{"compound": "HgK2Rb2P2", "space_group": "R-3m", "system": "Sb incorporated on the P sublattice, site fraction 1/8", "method": "PBEsol", "substitutional energy [eV]": -0.12}
{"compound": "Zr6VSb2", "space_group": "P31m", "system": "In substituting for Sb, 1 in 6", "method": "r2SCAN+rVV10", "substitutional energy [eV]": 1.43}
{"compound": "CdZn6O7", "space_group": "Imm2", "system": "Al substituting for Zn (site 3 of 3), 1 in 12", "method": "PBEsol", "substitutional energy [eV]": -3.28}
{"compound": "Ca3Ag3As2Sb", "space_group": "P31m", "system": "Au substituting for Ag, 1 in 18", "method": "optB88-vdW", "remark": "doubtful: it includes the strain energy of another functional's geometry", "substitutional energy [eV]": -0.17}
{"compound": "PdRb2O2", "space_group": "Immm", "system": "S incorporated on the O sublattice, site fraction 1/14", "method": "PBEsol", "substitutional energy [eV]": 0.88}
{"compound": "Ni2Ti3Si4", "space_group": "C2/m", "system": "Ag incorporated on the Ni sublattice, site fraction 1/8", "method": "PBEsol", "substitutional energy [eV]": 2.31}
{"compound": "SnGeTe2", "space_group": "C2", "system": "Bi substituting for Sn (site 2 of 3), 1 in 9", "method": "revTPSS", "remark": "doubtful: it includes the strain energy of another functional's geometry", "substitutional energy [eV]": 0.61}
{"compound": "Mo3Ta5", "space_group": "C2/m", "system": "Nb incorporated on the Ta sublattice (site 3 of 3), site fraction 1/15", "method": "r2SCAN+SOC", "remark": "doubtful: it includes the strain energy of another functional's geometry", "substitutional energy [eV]": 0.09}
{"compound": "BiSc4Sb2", "space_group": "I-42d", "system": "Ge incorporated on the Sb sublattice, site fraction 1/8", "method": "optB88-vdW", "remark": "doubtful: it includes the strain energy of another functional's geometry", "substitutional energy [eV]": 0.26}
{"compound": "zinc-blende gallium mononitride", "space_group": "F-43m", "system": "Mn incorporated on the Ga sublattice, site fraction 1/16", "method": "r²SCAN", "substitutional energy [eV]": 1.46}
{"compound": "YNiIn2", "space_group": "Cmcm", "system": "Mn substituting for Ni, 1 in 8", "method": "r²SCAN", "substitutional energy [eV]": 0.87}
{"compound": "Mg2C (magnesium methanide)", "space_group": "Fm-3m", "system": "Mn incorporated on the Mg sublattice, site fraction 1/32", "method": "r²SCAN", "substitutional energy [eV]": 0.38}
{"compound": "Sc2Ni2O7", "space_group": "Fd-3m", "system": "Pt substituting for Ni, 1 in 8", "method": "r²SCAN", "substitutional energy [eV]": 0.84}
{"compound": "Zr5HfN5", "space_group": "P-1", "system": "Mo incorporated on the Zr sublattice (site 3 of 3), site fraction 1/15", "method": "r²SCAN", "substitutional energy [eV]": 2.63}
{"compound": "LaAuSTe", "space_group": "Pbcm", "system": "As substituting for S, 1 in 8", "method": "HSE06", "remark": "doubtful: it includes the strain energy of another functional's geometry", "substitutional energy [eV]": 2.27}
{"compound": "15R-carborundum", "system": "Se incorporated on the Si sublattice (site 3 of 5), site fraction 1/35", "method": "MS1", "remark": "doubtful: it includes the strain energy of another functional's geometry", "substitutional energy [eV]": 6.18}
{"compound": "Ti2AlC MAX phase", "space_group": "P63/mmc", "system": "W substituting for Al, 1 in 8", "method": "PET-OMat-S (machine-learned potential)", "substitutional energy [eV]": 2.21}
{"compound": "Ti2GaC", "space_group": "R3m", "system": "Si substituting for C, 1 in 7", "method": "optPBE-vdW", "remark": "doubtful: it includes the strain energy of another functional's geometry", "substitutional energy [eV]": 3.13}
{"compound": "Rh7Ga", "space_group": "Fm-3m", "system": "Zn substituting for Ga, 1 in 4", "method": "HSE06", "substitutional energy [eV]": 0.91}
{"compound": "γ-TiCu", "space_group": "P4/nmm", "system": "Ta substituting for Ti, 1 in 16", "method": "PBEsol", "substitutional energy [eV]": 0.33}
{"compound": "Zr3Ba4O10", "space_group": "I4/mmm", "system": "P incorporated on the O sublattice (site 3 of 4), site fraction 1/20", "method": "r²SCAN", "substitutional energy [eV]": 5.93}
{"compound": "In6Zr5Hf", "space_group": "Immm", "system": "Ta incorporated on the Zr sublattice (site 3 of 3), site fraction 1/15", "method": "PBEsol", "substitutional energy [eV]": 1.18}
{"compound": "AuRh2La5", "space_group": "Fmmm", "system": "Pd incorporated on the Rh sublattice, site fraction 1/8", "method": "SevenNet-0 (machine-learned potential)", "substitutional energy [eV]": 0.08}
{"compound": "SnGeSe2", "space_group": "P3m1", "system": "Li substituting for Ge (site 2 of 3), 1 in 9", "method": "optB88-vdW", "remark": "doubtful: it includes the strain energy of another functional's geometry", "substitutional energy [eV]": -1.34}